Q: What does r2SCAN give for the C 1s core level of Mo2GaC MAX phase (space group P63/mmc) (reference: graphite, in space group 194)?
A: The binding energy with respect to EF is 283.72 eV, the BE shift is -0.68 eV, the initial-state contribution to the binding energy shift is 0.50 eV and the screening contribution to ΔEB is -1.18 eV.

Task: estimate the r2SCAN result for the Sc 2p photoelectron line of cubic Sc3SnC (space group Pm-3m) (reference: scandium, in space group 194).
Answer: binding energy with respect to EF 398.63 eV, BE shift 0.33 eV, initial-state contribution to the binding energy shift 0.15 eV and screening contribution to ΔEB 0.19 eV

Task: estimate the HSE06 result for the Al 2p3/2 photoelectron line of tetragonal MnFeAl2 (space group P4/mmm).
Answer: binding energy with respect to EF 72.20 eV

Q: What does r2SCAN give for the Zr 3d photoelectron line of tetragonal ordered Hf2.5Zr0.5Ru2 (space group P4/mmm) (reference: zirconium, in space group 194)?
A: The binding energy with respect to EF is 178.21 eV, the BE shift is -0.59 eV, the initial-state contribution to the binding energy shift is -0.67 eV and the screening contribution to ΔEB is 0.09 eV.

Task: estimate the HSE06 result for the Al 2p3/2 photoelectron line of trigonal Co2AlSi2 (space group P-3m1).
Answer: binding energy with respect to EF 72.28 eV

Q: What does r2SCAN give for the Ge 3d photoelectron line of L12 Ni3Ge (reference: germanium, in space group 227)?
A: The binding energy with respect to EF is 29.05 eV, the BE shift is -0.31 eV, the initial-state contribution to the binding energy shift is -0.02 eV and the screening contribution to ΔEB is -0.30 eV.

Q: What does HSE06 give for the Te 3d5/2 core level of InTe (space group Fm-3m)?
A: The binding energy with respect to EF is 569.76 eV.

Q: What does r2SCAN give for the N 1s photoelectron line of cubic Ti3VN4 (space group Pm-3m) (reference: TiN, in space group 225)?
A: The binding energy with respect to EF is 397.10 eV, the BE shift is -0.07 eV, the initial-state contribution to the binding energy shift is -0.09 eV and the screening contribution to ΔEB is 0.02 eV.

Q: What does r2SCAN give for the Au 4f photoelectron line of body-centered cubic Au (reference: gold, in space group 225)?
A: The binding energy with respect to EF is 83.76 eV, the BE shift is -0.24 eV, the initial-state contribution to the binding energy shift is -0.23 eV and the screening contribution to ΔEB is -0.01 eV.

Task: estimate the r2SCAN result for the Si 2p photoelectron line of tetragonal Fe5Si2B (space group I4/mcm) (reference: silicon, in space group 227).
Answer: binding energy with respect to EF 98.91 eV, BE shift 0.12 eV, initial-state contribution to the binding energy shift 0.31 eV and screening contribution to ΔEB -0.19 eV

Q: What does r2SCAN give for the Zn 2p photoelectron line of monoclinic La2RuZn (space group P2_1/m) (reference: zinc, in space group 194)?
A: The binding energy with respect to EF is 1021.16 eV, the BE shift is -0.64 eV, the initial-state contribution to the binding energy shift is -0.40 eV and the screening contribution to ΔEB is -0.25 eV.

Task: estimate the HSE06 result for the Al 2p3/2 photoelectron line of hexagonal AlB2 (space group P6/mmm).
Answer: binding energy with respect to EF 74.22 eV

Task: estimate the r2SCAN result for the Ag 3d photoelectron line of cubic Pd3Ag2S (space group P4_132) (reference: silver, in space group 225).
Answer: binding energy with respect to EF 368.12 eV, BE shift -0.18 eV, initial-state contribution to the binding energy shift -0.46 eV and screening contribution to ΔEB 0.28 eV

Task: estimate the r2SCAN result for the Pt 4f photoelectron line of cubic Zr6Pt7Ga16 (space group Fm-3m) (reference: platinum, in space group 225).
Answer: binding energy with respect to EF 72.74 eV, BE shift 1.67 eV, initial-state contribution to the binding energy shift 0.98 eV and screening contribution to ΔEB 0.68 eV

Task: estimate the r2SCAN result for the Ta 4f photoelectron line of tetragonal TaMoN (space group P4/nmm) (reference: tantalum, in space group 229).
Answer: binding energy with respect to EF 23.85 eV, BE shift 2.25 eV, initial-state contribution to the binding energy shift 2.11 eV and screening contribution to ΔEB 0.14 eV

Task: estimate the r2SCAN result for the Ge 3d photoelectron line of hexagonal Ni2Ge (space group P6_3/mmc) (reference: germanium, in space group 227).
Answer: binding energy with respect to EF 29.10 eV, BE shift -0.26 eV, initial-state contribution to the binding energy shift 0.09 eV and screening contribution to ΔEB -0.35 eV

Task: estimate the r2SCAN result for the Ti 2p photoelectron line of L12 TiIr3 (space group Pm-3m) (reference: titanium, in space group 194).
Answer: binding energy with respect to EF 454.21 eV, BE shift 0.41 eV, initial-state contribution to the binding energy shift 0.16 eV and screening contribution to ΔEB 0.25 eV

Task: estimate the r2SCAN result for the Y 3d photoelectron line of tetragonal YRh2Ge2 (space group I4/mmm) (reference: yttrium, in space group 194).
Answer: binding energy with respect to EF 156.51 eV, BE shift 0.71 eV, initial-state contribution to the binding energy shift 0.50 eV and screening contribution to ΔEB 0.21 eV

Task: estimate the HSE06 result for the Bi 4f7/2 core level of Gd2BiO2 (space group I4/mmm).
Answer: binding energy with respect to EF 154.85 eV

Q: What does r2SCAN give for the Bi 4f photoelectron line of pilsenite (Bi4Te3) (reference: bismuth, in space group 166)?
A: The binding energy with respect to EF is 157.53 eV, the BE shift is 0.53 eV, the initial-state contribution to the binding energy shift is 0.50 eV and the screening contribution to ΔEB is 0.03 eV.

Task: estimate the r2SCAN result for the Si 2p core level of tetragonal WSi2 (space group I4/mmm) (reference: silicon, in space group 227).
Answer: binding energy with respect to EF 99.84 eV, BE shift 1.05 eV, initial-state contribution to the binding energy shift 1.01 eV and screening contribution to ΔEB 0.03 eV

Q: What does r2SCAN give for the Cu 2p photoelectron line of beta-brass (CuZn) (reference: copper, in space group 225)?
A: The binding energy with respect to EF is 933.37 eV, the BE shift is 0.67 eV, the initial-state contribution to the binding energy shift is 0.46 eV and the screening contribution to ΔEB is 0.20 eV.

Q: What does HSE06 give for the Al 2p3/2 photoelectron line of B2 IrAl (space group Pm-3m)?
A: The binding energy with respect to EF is 73.86 eV.

Q: What does r2SCAN give for the Ti 2p photoelectron line of cubic Ti3Pt (space group Pm-3n) (reference: titanium, in space group 194)?
A: The binding energy with respect to EF is 453.46 eV, the BE shift is -0.34 eV, the initial-state contribution to the binding energy shift is -0.29 eV and the screening contribution to ΔEB is -0.05 eV.

Task: estimate the HSE06 result for the Co 2p3/2 core level of Co2Al9 (space group P21/c).
Answer: binding energy with respect to EF 776.43 eV

Q: What does r2SCAN give for the Zr 3d photoelectron line of rhombohedral Zr3O (space group R32) (reference: zirconium, in space group 194)?
A: The binding energy with respect to EF is 179.01 eV, the BE shift is 0.21 eV, the initial-state contribution to the binding energy shift is 0.13 eV and the screening contribution to ΔEB is 0.07 eV.

Q: What does r2SCAN give for the Fe 2p photoelectron line of tetragonal CaFe2Si2 (space group I4/mmm) (reference: LaFePO, in space group 129)?
A: The binding energy with respect to EF is 707.13 eV, the BE shift is 0.33 eV, the initial-state contribution to the binding energy shift is 0.50 eV and the screening contribution to ΔEB is -0.18 eV.

Task: estimate the HSE06 result for the Ni 2p3/2 photoelectron line of orthorhombic GdNiSi2 (space group Cmcm).
Answer: binding energy with respect to EF 851.15 eV

Q: What does r2SCAN give for the N 1s photoelectron line of cubic TiNb3N4 (space group Pm-3m) (reference: TiN, in space group 225)?
A: The binding energy with respect to EF is 397.60 eV, the BE shift is 0.43 eV, the initial-state contribution to the binding energy shift is 0.58 eV and the screening contribution to ΔEB is -0.15 eV.

Task: estimate the r2SCAN result for the Fe 2p photoelectron line of orthorhombic ZrFeP (space group Pnma) (reference: LaFePO, in space group 129).
Answer: binding energy with respect to EF 707.26 eV, BE shift 0.46 eV, initial-state contribution to the binding energy shift 0.50 eV and screening contribution to ΔEB -0.04 eV

Task: estimate the r2SCAN result for the W 4f photoelectron line of cubic TiW (space group Fd-3m) (reference: tungsten, in space group 229).
Answer: binding energy with respect to EF 30.46 eV, BE shift -0.94 eV, initial-state contribution to the binding energy shift -0.82 eV and screening contribution to ΔEB -0.12 eV

Q: What does HSE06 give for the Si 2p3/2 core level of TbOs2Si2 (space group I4/mmm)?
A: The binding energy with respect to EF is 98.61 eV.